With N12, we obtain for the (100) surface of LaAu2Ag2 [I4/mmm] (10.0 Å film) a density of states within about 0.2 eV of the Fermi energy of 0.600 states/eV per atom.

Calculations on the point defect Va_In^× (7-fold site) in Ba-Mg-In compound Ba3Mg2In7 [C2/m] (36 atoms per supercell) with r2SCAN yield a density of states within about 0.4 eV of the Fermi energy of 0.440 states/eV per atom.

Calculations on the point defect S_Na^× in sodium niobium vanadium sulfide (Na2NbVS4) [P-6m2] (32 atoms per supercell) with AM05 yield a computed maximum gap around the Fermi energy of 0.217 eV and a computed E_gap (HOMO-LUMO) of 0.000 eV.

Calculations on the point defect Va_N^× (site 8 of 8) in yttrium scandium indium nitride (YSc6InN8) [R3m] (48-atom supercell, referenced to the pure elements) with r2SCAN yield an E_f of 3.72 eV.

Calculations on C3Sn3Si2 [Cm] with PET-MAD-S 1.6 (machine-learned potential) yield a GH of 75.30 GPa, a Hill-averaged Young's modulus of 187.0 GPa, an ω_max(Γ) of the simulation cell of 705.6 cm^-1, a Poisson's ratio (Voigt–Reuss–Hill average) of 0.242, a Vickers hardness HV from an empirical formula of 11.37 GPa and a speed of sound (longitudinal, polycrystalline) of 6.299 km s⁻¹.

Calculations on an isolated sheet of aluminum telluride (Al2Te5) [C2/m] (1-layer) with LDA yield an ionization potential (IP) of 5.13 eV.

Calculations on the point defect Si_Ga (site 4 of 7) in Ga7AlN6As2 [P3m1] (1 in every 21 substituted) with r2SCAN yield a cell length a of 3.356 Å, a c-axis length of 22.40 Å, an average distance from the dopant site to its nearest neighbor of 1.799 Å and a change in average atomic volume of 0.140 %.

With PBEsol, we obtain for a (110)-oriented surface of Mn-Fe-Pd-Ni compound Mn2Fe3Pd3Ni2 [P4mm] (5.7 Å thick) (remark: not the ground state; doubtful) a DOS spin polarization near EF of -61.93 %.

Calculations on Sb substituting for Sn in Mg4HfSnO8 [F-43m] (1 in 4) with r2SCAN+D3(BJ) yield a ΔE_sub of 1.85 eV.

With GAM, we obtain for the point defect As_S (next to 4 Zn) in Mg3Zn4S2Se5 [R3m] (1 in every 6 substituted) (remark: doubtful: it includes the strain energy of another functional's geometry) a ΔE_sub of 2.24 eV.

Calculations on Ti substituting for Al in BiAlO3 [P4mm] (1 in 8) with r2SCAN yield a cell length a of 3.650 Å, a c-axis length of 4.518 Å, an average distance from the dopant site to its 5 nearest neighbors of 1.956 Å and a change in average atomic volume of 1.925 %.

With HSE06, we obtain for a neutral S vacancy (site 2 of 3) in a sheet of V2Sn2S3Se5 (36-atom cell, from the pure elements) (remark: doubtful: it includes the strain energy of another functional's geometry) an E_f of -2.75 eV.

With r2SCAN, we obtain for the point defect Ti_Mn in Mo-Mn-Fe-Al compound MoMnFeAl [P4mm] (1 in every 8 substituted) a density of states within about 0.4 eV of the Fermi energy of 0.560 states/eV per atom.

With r2SCAN, we obtain for Te substituting for P (6-fold site) in In2PSb [P-1] (1 in 9) a ΔE_sub of -0.44 eV.

Calculations on Fe substituting for Ru in Ba3Ru2NiO9 [P-3m1] (1 in 4) with PBEsol (remark: not the ground state) yield a ΔE_sub of -0.51 eV.

With LDA, we obtain for the point defect Hf_V in palmierite-type Ba3V2O8 (1 in every 4 substituted) a total magnetization of the cell of 1 Bohr magnetons and a maximum site-projected spin moment of 0.358 Bohr magnetons.